Q: What does DFT-r2SCAN give for La on Ge's site in rutile GeO2 [P42/mnm]?
A: The no. of unpaired electrons for defect charge 0 is 1, the no. of unpaired electrons for defect charge -1 is 0.0 and the local magnetic moment on the La atom in charge state 0, within its PAW sphere is 0.08 μB.